rev-vdW-DF2 predicts that the reaction CH3C(CH2)(CH3)NH2* + O* → CH3C(CH)(CH3)NH2* + OH* on Mo(110) has a carbon-hydrogen distance in the activated complex (bond being broken) of 1.56 Å, a dTS(H-O), forming bond of 1.19 Å, a magnitude of the TS imaginary frequency with the slab atoms held fixed of 1311 cm-1, a net charge on the adsorbate at the saddle point (Bader partitioning) of -1.43 e and a ZPVE correction to the forward barrier height of -0.15 eV. RPBE//r2SCAN+rVV10 gives the reaction O-Ru(C5H5)* + H2O → O-Ru(OH)* + CpH (co-reactant's ligand exchange; following O-H* + RuCp2 → O-Ru(C5H5)* + CpH; the grafted Ru is bonded to one O and one OH of the surface) on hydroxylated (101) surface of α-cristobalite SiO₂, 4.9 OH nm⁻², all single silanols (1.63 nm² surface cell) (remark: not checked against measurements) an adsorption energy before reaction (negative if bound) of -0.50 eV, an E_rxn (separated products vs. separated reactants) of 2.32 eV, a reaction energy ΔE, separated reactants → adsorbed products (before desorption) of 0.34 eV and a ΔE_des of the gaseous product of 1.98 eV. RPBE//rev-vdW-DF2 gives acac adsorbed on Al/Ir-terminated IrAl(110) (acac: acetylacetonate) (remark: the same calculation in rev-vdW-DF2 missed its lab check) a formation energy referenced to gas-phase CH₄, H₂O and H₂ of 6.31 eV. HSE06-D3//r2SCAN+rVV10 gives RuCpEt(CO)2 adsorbed on 4H-SiC(0001), with one OH on each top Si atom (coverage 1.02 per nm², intact) (remark: not checked against measurements; an idealized termination) an adsorption energy E_ads (negative = exothermic) of -0.66 eV. ωB97M-V/C-PCM//B3LYP-D4 predicts that Si–O bond cleavage in SiF₃-OSi(OH)₂F (a cluster model of SiO₂) by H₃PO₄ in aqueous solution (extra explicit waters: 3, etchant: 1 M, mechanism: associative, path: alternative to the lowest found) (remark: this method missed its lab check) has a ΔG‡ at 25 °C (maximum rise in G from the reactants or any prior minimum) of 55.0 kJ mol⁻¹. CCSD(T) with measured sublimation enthalpies gives RhH(PF₃)₄(g) + 1/8 (CH₃)₃CNH₂(g) → Rh(s) + 4 PF₃(g) + 1/2 CH₄(g) + 1/8 NH₃(g) a 298 K reaction enthalpy of 1.60 eV. transition-state theory on r2SCAN-D4//PBE0-D3(BJ) predicts that the gas-phase reaction In(NHtBu)3 → In(NH2)(NHtBu)2 + Me2C=CH2 (remark: not checked against measurements) has a base-10 logarithm of the high-pressure limiting rate constant (in s⁻¹) at 200 °C of -14.3, a base-10 logarithm of the high-pressure limiting rate constant (in s⁻¹) at 300 °C of -9.6 and a base-10 logarithm of the high-pressure limiting rate constant (in s⁻¹) at 400 °C of -6.2. optB88-vdW//r2SCAN+rVV10 predicts that HfCl4 adsorbed on a full inhibitor layer of benzotriazole (bound by benzotriazole + NH2* → C6H4N3* + NH3; 3.4 per nm²), less one molecule per cell, on amorphous Si3N4 with 4.3 NH2 and 4.3 NH per nm² (1.16 nm² cell) (remark: not checked against measurements; one patch of a glass that a learned potential made; the slab has a lower form) has an adsorption energy for molecular (undissociated) adsorption, negative if favorable of -1.39 eV. RPBE gives a single Cu adatom on bare CoSi2(111), ending in a Si-Co-Si trilayer (remark: the same calculation in r2SCAN+rVV10 missed its lab check on barriers) a hopping diffusion barrier E_hop along the lowest-barrier direction of 0.908 eV. PBE0-D3(BJ)//ωB97X-D3(BJ) gives the electron-induced dipolar dissociation of gaseous CFClBr₂ into Cl⁻ and CFBr₂⁺ (remark: not checked against measurements) a thermodynamic threshold energy at 0 K of 7.60 eV. r2SCAN-D4/SMD//B3LYP-D4 with 12 explicit outer waters predicts that the deprotonation of [In(C₂H₃O₂)(H₂O)₅]²⁺ in water to give [In(C₂H₃O₂)(OH)(H₂O)₄]⁺ and H⁺ (ligand, in any protonation state: acetate) (remark: the same calculation in ωB97M-V/SMD missed its lab check; the method's mean absolute error on like measurements is 2.6 log units) has a pKa (25 °C) of 1.6. PBE0-D3(BJ)//ωB97X-D3(BJ) predicts that the gas-phase dissociative ionization e⁻ + SiMe2Br2 → SiMeBr2⁺ + CH3 + 2 e⁻ (remark: not checked against measurements) has a thermodynamic threshold energy at 0 K of 10.95 eV. B2GP-PLYP-D3(BJ)//ωB97X-D3(BJ) gives gaseous TaClBr⁻ (triplet, anion of: bromochlorotantalum) (remark: the singlet is spin-contaminated, so the true gap is probably about twice this; a ground state's spin is unsure) an Eel(S = 0) − Eel(S = 1) of 0.21 eV. ωB97X-D3(BJ) predicts that gaseous SiCl(OMe)⁻ (doublet, anion of: chloro(methoxo)silicon) has a Hirshfeld charge on Si of -0.26 e, a Hirshfeld charge on Cl of -0.39 e, a Hirshfeld fragment charge of CH3O of -0.35 e, a Si Hirshfeld spin population of 0.82, a Cl Hirshfeld spin population of 0.07 and a Hirshfeld spin population on the methoxy ligand of 0.11. rev-vdW-DF2 gives Ru(101̄5) slab with adsorbed cyclo[C(C(CH₂)₂)CHCHC(CH₃)CHCH] a Bader net charge Q_ads of -0.82 e, an adsorbate-induced work function change, one adsorbate per 1.69 nm² of -0.67 eV and a top harmonic vibrational frequency of the adsorbed species of 3089 cm-1. HSE06 hybrid DFT gives Li on Zn's site next to N on O's site in InGaZnO4 [P2/m] (Ga and Zn ordered in rows, charge -1, spin 1/2, on the O site with 2 Ga and 2 Zn at a mean 2.03 Å, about Cs symmetry, nucleus: O with 1 Ga at 2.00 Å and 3 In at 2.19 to 2.21 Å, 2.79 Å from the atom with the most spin, mean of 2 alike) a ¹⁷O principal hyperfine coupling constant (smallest in magnitude) of -3.70 MHz, a ¹⁷O principal hyperfine coupling constant (middle by magnitude) of -3.94 MHz, a largest-magnitude principal value of the ¹⁷O hyperfine tensor of -16.3 MHz and a core correction A1c to the ¹⁷O Fermi-contact hyperfine coupling of 3.11 MHz. HSE06-D3(BJ)//r2SCAN+rVV10 with a ωB97M-V cluster correction predicts that the reaction Cl(g) + H* → HCl(g) (abstraction by a radical) at a surface Si atom that is rebonded to a step on hydrogen-covered silicon (001)-2×1 surface containing rebonded SB steps (4.73 nm² surface cell) (remark: not checked against measurements; the path is probably at a poor site) has an E_rxn (separated products vs. separated reactants) of -0.97 eV, a reaction energy ΔE, separated reactants → adsorbed products (before desorption) of -1.12 eV and a ΔE_des of the gaseous product of 0.15 eV. ωB97M-V//ωB97X-D3(BJ) gives the fragmentation pathway [SbHCl]⁺ → SbH + [Cl]⁺ (gas phase) (remark: not checked against measurements) a ΔE of dissociation at 0 K of 7.67 eV. ωB97M-V//PBE0-D3(BJ) gives the gas-phase reaction [Be(OH)2]2 → 2 Be(OH)2 (remark: not checked against measurements) an enthalpy of dissociation at 298 K of 211.4 kJ mol⁻¹, a reaction Gibbs free energy at 298 K and 1 bar of 159 kJ mol⁻¹, a reaction Gibbs free energy at 500 K and 1 bar of 122 kJ mol⁻¹ and a reaction Gibbs free energy at 700 K and 1 bar of 85 kJ mol⁻¹. r2SCAN on r2SCAN+rVV10 geometries gives the adsorbed product of the step O-H* + SiMe3(NMe2) → O-SiMe3* + HNMe2 on hydroxylated (1̄11) face of monoclinic-phase HfO₂ bearing 2.3 terminal and 2.3 bridging OH groups per square nanometer (θ = 0.76 nm⁻²) (remark: the product may have lower forms) an adsorbate-induced VL shift vs. the surface before adsorption of -0.42 eV. rev-vdW-DF2//r2SCAN+rVV10 gives tricarbonyl(trimethylenemethane)ruthenium adsorbed on a full inhibitor layer of methanethiol (bound by MeSH → CH3S* + ½ H2; 6.2 per nm²), less one molecule per cell, on bare TiN(100) (1.78 nm² cell) (remark: not checked against measurements) an adsorption energy for molecular (undissociated) adsorption, negative if favorable of -0.16 eV. RPBE gives W [Im-3m] (in shear on (123) along [-1-11], other stresses relaxed) (remark: not checked against measurements) a γ_eng at τ_peak of 17.5 %. ωB97M-V//ωB97X-D3(BJ) gives the gas-phase ion-pair formation e⁻ + Zr(MeCp)Me(OMe) → ZrMe(OMe)⁺ + MeCp⁻ + e⁻ (remark: not checked against measurements) a thermodynamic threshold energy at 0 K of 8.91 eV. RPBE//r2SCAN+rVV10 predicts that the reaction SiH4(g) → SiH3* + H* (dissociative adsorption; SiH3 goes to the Ge atom and H to the Si atom) at two neighbouring rebonded atoms at a step's foot (bare Si and bare Ge) on otherwise H-terminated Si(001)-(2×1) with rebonded SB steps (4.73 nm² surface cell) (remark: not checked against measurements) has an adsorption energy before reaction (negative if bound) of -0.07 eV and a reaction energy from separated reactants to product of -1.84 eV. r2SCAN meta-GGA predicts that an In atom (bonded to 6 O; 3.80 Å from the defect) at an O vacancy holding one H (charge +1; as H on metal; the missing O was bonded to 3 In; nearest metals In at 2.0 Å, In at 2.1 Å, In at 2.8 Å, In at 3.3 Å and In at 3.7 Å) in amorphous In-Zn oxide (In:Zn = 2:1) (remark: not checked against measurements; a learned potential made the glass; without the cell's charged background, about 0.2 eV higher per unit of positive charge; with the core hole its sign may differ) has an In 1s binding energy shift without final-state effects, relative to the In average in the defect-free film of 0.00 eV and an In 1s BE shift (initial state only, same atom, defective minus pristine) of 0.30 eV. r2SCAN meta-GGA gives N on O's site in amorphous In-Ga-Zn oxide (In:Ga:Zn = 3:1:1) (at an O site originally bonded to In at 2.06 Å, In at 2.06 Å, In at 2.17 Å, Fermi level at the conduction band minimum, against ½N2 and ½O2) (remark: a learned potential made the glass; not checked against measurements, and a related check on crystals missed; a single hole may be bound too weakly; one site in one model) a formation energy in charge state 0 of 4.24 eV. rev-vdW-DF2//r2SCAN+rVV10 gives the etch step (*Si)2GeCl2 + Cl2(g) → (*Si)GeCl3 + *SiCl (Cl2 breaking the Ge-Si back bond; once the site has reacted with 1 Cl2; Ge in place of the reacting Si atom) on Cl-terminated Si(100)-(2×1), one Cl per dimer atom (1.18 nm² surface cell) (remark: not checked against measurements; includes the strain of a crowded layer) an adsorption energy before reaction (negative if bound) of -0.17 eV and a reaction energy relative to the separated reactants of -2.12 eV. HSE06 ΔSCF on r2SCAN+rVV10 geometries gives a C atom (in C6H18N3Zr; bonded to 3 H and N; one of 6 alike) of the adsorbed product of the step O-H* + Zr(NMe2)4 → O-Zr(NMe2)3* + HNMe2 on hydroxylated α-Al₂O₃(0001) (15.3 bridging OH/nm²) (θ = 0.73 nm⁻²) (remark: its lab check passed, but had no case like this; the product may have lower forms) a C 1s core ionization energy (relative to the vacuum level of the surface with no adsorbate, calibrated using one experimental peak) of 289.39 eV. a collision-limit estimate on r2SCAN-D4//PBE0-D3(BJ) predicts that the gas-phase reaction SnMe3(OPh) → SnMe3 + OPh (remark: not checked against measurements) has a log10 of the upper-bound first-order rate constant (s⁻¹) in the high-pressure limit at 200 °C of -11.0, a log10 of the upper-bound first-order rate constant (s⁻¹) in the high-pressure limit at 300 °C of -5.8 and a log10 of the upper-bound first-order rate constant (s⁻¹) in the high-pressure limit at 400 °C of -2.1. r2SCAN-D4//ωB97X-D3(BJ) predicts that the gas-phase ion-pair formation e⁻ + RhF2(OH) → RhF2⁺ + OH⁻ + e⁻ (remark: not checked against measurements) has a thermodynamic threshold energy at 0 K of 11.37 eV. PBE0-D3(BJ)/SMD//B3LYP-D4 gives the hydrolytic scission of the Si–N linkage of SiF₃-NHSiH₃, a molecular model of silicon nitride, facilitated by 1,2-diaminoethane in aqueous medium (3 additional explicit water molecules, 1 M etchant, associative mechanism) (remark: this method missed its lab check; the change with temperature is unreliable; another path, with a much lower barrier, may be taken instead; ωB97M-V's Si-N barriers are far below those from measured etch rates) a per-bond log10 TST rate (rate in s⁻¹) for 1 M etchant at T = 80 °C of 6.8. r2SCAN-D4//ωB97X-D3(BJ) predicts that the gas-phase dissociative electron attachment e⁻ + MgI(OH) → MgI⁻ + OH (remark: not checked against measurements) has a thermodynamic threshold energy at 0 K of 2.86 eV.